First-principles data

Compound, Space group, System, Functional, E_surf [J/m²]
Bi₂Ir₂O₇ pyrochlore (110) surface, -, -, r²SCAN, 1.3
SrGa₂As₂O₇ (0001) surface, R32, -, r²SCAN, 0.8
Cu₂Ta₄O₁₁ (110) surface, C2/c, -, r²SCAN, 1.2
Zn₂TeSe (100) surface, P4̄m2, -, r²SCAN, 0.3
YCu₄Si₂ (150) surface, Cmmm, -, r²SCAN, 1.5
RbLa₂Ti₂NbO₁₀ (110) surface, P4mm, -, r²SCAN, 1.2
RbIr₄Sb₁₂ (110) surface, Im3̄, -, r²SCAN, 0.8
C14 TaCr₂ (112̄2) surface, -, spin polarisation off, r²SCAN, 3.5
C4N6, Cmce, (111) surface, r²SCAN, 0.1
SmPtSi, I41md, (101) surface, r²SCAN, 1.5
Ba₃(BO₃)P (101̄0) surface, P6₃/mmc, -, r²SCAN+rVV10, 0.9
Co₃Al₂B₂ (101̄) surface, P2/m, -, r²SCAN, 1.9